Simulation summary

a substrate-free Hf$_{0.5}$Zr$_{0.5}$O$_{2}$ film with a thickness of 8 cation layers, cut parallel to the (110) plane of the polar Pca21 crystal (polarization along c, alternating Hf/Zr cation planes, biaxially strained by +3%, bare surfaces) was studied in r2SCAN+rVV10 (remark: not checked against measurements), where its average bond length d$_{avg}$ of surface O coordinated to 2 metal atoms equals 2.00 angstrom, its average net atomic charge (Bader) of surface oxygen with 2 cation neighbors equals -1.25 e, its average bond length d$_{avg}$ of surface O coordinated to 3 metal atoms equals 2.14 angstrom and its average net atomic charge (Bader) of surface oxygen with 3 cation neighbors equals -1.32 e. a free-standing (100) film of 6 cation layers cut from non-polar orthorhombic (Pbcn) ZrO2 (indexed on a 5.0 × 5.6 × 5.2 Å cell, in-plane lattice relaxed, with areas as cut, bare) was studied in r2SCAN+rVV10 (remark: not checked against measurements; the Pbcn crystal isn't quite a minimum; the film left that phase as it relaxed, and what it became depends on the search), where its average M–O_2c bond length at the lower-vacuum-level surface equals 1.98 angstrom, its average Bader charge of 2-fold cation-coordinated oxygen at the lower-vacuum-level surface equals -1.22 e, its average M–O_4c bond length at the lower-vacuum-level surface equals 2.22 angstrom and its average Bader charge of 4-fold cation-coordinated oxygen at the lower-vacuum-level surface equals -1.38 e. Within r2SCAN+rVV10, a suspended 5-cation-layer-thick membrane cut parallel to the (011) plane of polar orthorhombic HfO$_{2}$ (Pmn2_1) (indexed on a 3.4 × 5.1 × 3.8 Å cell, 1×2 cell, with 1 × (O²⁻ added on the positive face and O²⁻ taken off on the negative face) per 87 Å² cell) (remark: not checked against measurements; it may have no barrier to the lower form; only metastable) is found to have an average M–O_2c bond length on the positive polar face of 1.99 angstrom, an average q$_{Bader}$ of O bound to 2 cations (P+ face) of -1.21 e, an average M–O_3c bond length on the positive polar face of 2.15 angstrom, an average q$_{Bader}$ of O bound to 3 cations (P+ face) of -1.32 e, an average M–O_4c bond length on the positive polar face of 2.20 angstrom and an average q$_{Bader}$ of O bound to 4 cations (P+ face) of -1.35 e. Within r2SCAN+rVV10, a freestanding anatase (I41/amd) TiO$_{2}$ (112) slab with 6 cation layers (with 2 adsorbed H$_{2}$O per face in a 29 Å² surface unit cell) (remark: not checked against measurements) is found to have an average bond length d$_{avg}$ of surface O coordinated to 2 metal atoms of 1.88 angstrom, an average net atomic charge (Bader) of surface oxygen with 2 cation neighbors of -1.15 e, an average bond length d$_{avg}$ of surface O coordinated to 3 metal atoms of 1.95 angstrom, an average net atomic charge (Bader) of surface oxygen with 3 cation neighbors of -1.16 e, an average metal–H$_{2}$O bond length of surface μ_1-H$_{2}$O of 2.20 angstrom and a mean QTAIM charge of surface H$_{2}$O with 1 nearest-neighbour cation of 0.01 e. a free-standing (101) film of 5 cation layers cut from rutile (P42/mnm) GeO2 (bare) was studied in r2SCAN+rVV10 (remark: not checked against measurements), where its average bond length d$_{avg}$ of surface O coordinated to 2 metal atoms equals 1.83 angstrom and its average net atomic charge (Bader) of surface oxygen with 2 cation neighbors equals -1.22 e. a free-standing (01-12) film of 3 cation layers cut from α (corundum, R-3c) Al2O3 (indexed on a 4.8 × 4.8 × 13.0 Å cell, bare) was studied in r2SCAN+rVV10 (remark: not checked against measurements), where its average M–O_2c bond length at the higher-vacuum-level surface equals 1.71 angstrom, its mean QTAIM charge of O coordinated by 2 cations at the surface with the higher vacuum level equals -1.61 e, its average M–O_3c bond length at the higher-vacuum-level surface equals 1.81 angstrom and its mean QTAIM charge of O coordinated by 3 cations at the surface with the higher vacuum level equals -1.66 e.